According to r2SCAN+rVV10, the band of the torsion of OH bonded to Si (one mode per cell) at the reacting site after the step O-H* + Si(nPr)(OMe)3 → O-Si(nPr)(OMe)2* + MeOH on OH-terminated amorphous SiO2 (4.1 OH nm⁻²) (cell covering 1.5 square nanometres) (remark: such values missed their lab check in r2SCAN+rVV10; one small patch, and a learned potential made the glass; the product may have lower forms; less sure, as it couples to atoms that were held) has an ω_harm of 759 1/cm and a harmonic frequency with H replaced by D of 548 1/cm.

According to GGA-PBEsol, the band of the umbrella of CH3 bonded to Si (3 modes per cell) at the reacting site after the step Si-H* + SiMe3Cl → Si-SiMe3* + HCl on Si(100)-(2×1) with the dangling bond of each dimer atom saturated by H (cell covering 1.2 square nanometres) (remark: the product may have lower forms) has an intensity-weighted band centre (harmonic) of 1199 1/cm.